| Compound | System | Method | Result |
|---|---|---|---|
| first intermediate in the aqueous cleavage of the Ge-Si bond of Ge(OH)2-Si on an edge of a ten-atom cage cut from silicon and capped with H, as on a (100) face, with Si elsewhere (a cluster model of SiGe) by HF2⁻ | 3 further explicit waters, etchant at 1 mol/L, associative path; at this point: adduct | ωB97M-V/SMD//B3LYP-D4 | Ge-Si Wiberg bond order (bond to the leaving group) 0.92; IAO charge on the central Ge atom 0.93 e; leaving-silicon IAO charge 0.04 e; Ge–F Wiberg index for the newly created bond 0.29 |
| the second transition state in the aqueous oxidation of the Ge-Si bond of GeH(SiH3)(OH)-SiH3 (a cluster model of SiGe) by H2O2 with NH3 | 3 further explicit waters, etchant at 1 mol/L, its parts already together, multistep oxidation; at this point: Ge-O forms, Ge-Si breaks, O-O breaks and 2 H transfers | ωB97M-V/SMD//B3LYP-D4 | Ge-Si Wiberg bond order (bond to the leaving group) 0.39; IAO charge on the central Ge atom 0.26 e; leaving-silicon IAO charge 0.84 e; Wiberg index for the partially formed Ge-O bond 0.16 |
| transition state in the aqueous cleavage of the Ge-Si bond of GeH(SiH3)2-SiH3 (a cluster model of SiGe) by HF2⁻ with NH4⁺ | 3 further explicit waters, etchant at 1 mol/L, its parts already together, direct path with no adduct; at this point: Ge-F forms, Ge-Si breaks and H transfer | ωB97M-V/SMD//B3LYP-D4 | Ge-Si Wiberg bond order (bond to the leaving group) 0.15; IAO charge on the central Ge atom 0.43 e; leaving-silicon IAO charge -0.01 e; Wiberg index for the partially formed Ge-F bond 0.46 |
| fifth transition state in the aqueous oxidation of the Ge-Si bond of Ge(SiH3)2(OH)-SiH3 (a cluster model of SiGe) by H2O2 with F⁻ | 3 further explicit waters, etchant at 1 mol/L, its parts already together, multistep oxidation; at this point: Ge-O forms, O-O breaks and 3 H transfers | ωB97M-V/SMD//B3LYP-D4 | Ge-Si Wiberg bond order (bond to the leaving group) 0.30; IAO charge on the central Ge atom 0.09 e; leaving-silicon IAO charge 0.88 e; Wiberg index for the partially formed Ge-O bond 0.14 |
| the first transition state in the aqueous oxidation of the Ge-Si bond of GeH(SiH3)2-SiH3 (a cluster model of SiGe) by H2O2 with NH3 | 3 further explicit waters, etchant at 1 mol/L, its parts already together, multistep oxidation; at this point: Si-O forms | ωB97M-V/SMD//B3LYP-D4 | Ge-Si Wiberg bond order (bond to the leaving group) 0.97; IAO charge on the central Ge atom -0.12 e; leaving-silicon IAO charge 0.50 e |